Simulation summary

Calculations on the gas-phase reaction FeCpH(CO)2 → FeCpH(CO) + CO with a collision-limit estimate on ωB97M(2)//PBE0-D3(BJ) (remark: not checked against measurements; far from the other functionals) yield a log10 of an upper bound on the high-pressure rate constant in s⁻¹ (200 °C) of -16.1, a log10 of an upper bound on the high-pressure rate constant in s⁻¹ (300 °C) of -9.9 and a log10 of an upper bound on the high-pressure rate constant in s⁻¹ (400 °C) of -5.5.

Calculations on gaseous P(tBu) (name: (tert-butyl)phosphorus) with ωB97X-D3(BJ) yield a Hirshfeld charge on the P atom of 0.02 e, a Hirshfeld charge on the tert-butyl ligand of -0.02 e, a Hirshfeld spin population on the P atom of 1.78 and a Hirshfeld spin population on the tert-butyl ligand of 0.22.

Calculations on t-phase ZrO₂ (space group P42/nmc) with 9.38 cation% Ti (stress-free, one quasi-random Zr29Ti3O64 cell) with HSE06 (remark: the same calculation in r2SCAN+rVV10 missed its lab check; the cell is held, and may deform if free) yield a mean static permittivity (at fixed strain) of 51.3, a lowest principal static permittivity (at fixed strain) of 18.8, a middle principal static permittivity (at fixed strain) of 64.7 and a highest principal static permittivity (at fixed strain) of 70.5.

With ωB97M-V//ωB97X-D3(BJ), we obtain for the gas-phase abstraction Ru(CH2CHCHCH2)(PhEt) + Cl → Ru(cyclo[C(CH2CH2)CHCHCHCHCH])(CH2CHCHCH2) + HCl (PhEt: ethylbenzene) (remark: this method missed its lab check on transition metals' reaction enthalpies) a reaction enthalpy at 298 K of -9.1 kJ/mol, a Gibbs energy of reaction at 100 °C and 1 bar of -19.3 kJ/mol, a Gibbs energy of reaction at 200 °C and 1 bar of -22.6 kJ/mol, a Gibbs energy of reaction at 300 °C and 1 bar of -26.1 kJ/mol and a Gibbs energy of reaction at 400 °C and 1 bar of -29.6 kJ/mol.